Computed values

r2SCAN+rVV10 run on Ti2Pt2PbSn (P-4m2), (100) surface (remark: may be polar) finished: surface energy = 1.9 J m-2
r2SCAN run on Ti7CuAl4 (Pm), (010) surface finished: surface energy = 1.8 J m-2
r2SCAN run on V2CuAg5O8 (#1), (-122) facet finished: surface energy = 0.5 J m-2
r2SCAN+D4 run on Ge2Si5H2 (#39), (001) facet finished: surface energy = 0.0 J m-2
r2SCAN run on Be3GePN5 (Pna21), (120) surface finished: surface energy = 1.8 J m-2
r2SCAN run on TaNb3N4 (P-6m2), (20-21) surface finished: surface energy = 2.9 J m-2
r2SCAN run on Be2BPN4 (I-4), (110) surface (remark: may be polar) finished: surface energy = 2.9 J m-2
r2SCAN run on La3InO6 (R-3), (21-31) surface finished: surface energy = 1.0 J m-2
r2SCAN run on Zn4PS2Br (I-4), (101) surface finished: surface energy = 0.6 J m-2
r2SCAN+rVV10 run on WMgN2 (#194), (0001) facet finished: surface energy = 2.9 J m-2
r2SCAN run on C15 Zn2Zr, (311) facet finished: surface energy = 1.7 J m-2
r2SCAN run on Ni2MgAs2 (#139), (105) facet, spin-restricted finished: surface energy = 0.4 J m-2
PBEsol run on Y3Ni2RhSb3 (Imm2), (132) surface, no spin finished: surface energy = 1.3 J m-2
r2SCAN run on Ta4MgC5 (#87), (310) facet finished: surface energy = 1.6 J m-2
r2SCAN run on pyrite FeS2 (Pa-3), (100) surface, no spin finished: surface energy = 1.2 J m-2
r2SCAN+rVV10 run on In2K2GeSe6 (#9), (201) facet (remark: perhaps lowered by a distortion) finished: surface energy = 0.4 J m-2
r2SCAN run on V5Cr2Al4GaO18 (#2), (01-2) facet finished: surface energy = 1.6 J m-2
r2SCAN run on Al4La3SrO12 (#229), (100) facet finished: surface energy = 1.5 J m-2
r2SCAN run on PaPd6Sn (Fm-3m), (100) surface finished: surface energy = 1.4 J m-2
r2SCAN run on tetragonal SrHfO3 (I4/mcm), (112) surface finished: surface energy = 1.5 J m-2
r2SCAN+rVV10 run on LiSn2O6H3 (#31), (001) facet finished: surface energy = 1.3 J m-2
r2SCAN+rVV10 run on wurtzite LiBr (P63mc), (20-21) surface finished: surface energy = 0.3 J m-2
r2SCAN run on Sc3ThZrCN4 (Cm), (101) surface finished: surface energy = 1.3 J m-2
r2SCAN+U+rVV10 run on copper(I) perrhenate (#62), (120) facet finished: surface energy = 0.4 J m-2